DFT results

NbWSSe3 (P3m1), neutral Se-on-S antisite defect, 24-atom supercell
functional: r²SCAN+rVV10
density of states within about 0.4 eV of the Fermi energy: 0.370 states/eV per atom

Nb3CN2 (P-6m2), neutral N monovacancy, 24-atom supercell
functional: LDA
density of states within about 0.4 eV of the Fermi energy: 0.384 states/eV per atom

ordered Hf0.8Ti0.2S0.4Se1.6 (P3m1), neutral Se monovacancy (site 3 of 8), 45-atom supercell
functional: PBE+D3(BJ)
density of states within about 0.4 eV of the Fermi energy: 0.264 states/eV per atom

Ti7C3N4 (R3m), S substituting for N (site 3 of 4), 8.33% S
functional: r²SCAN+rVV10
density of states within about 0.4 eV of the Fermi energy: 0.312 states/eV per atom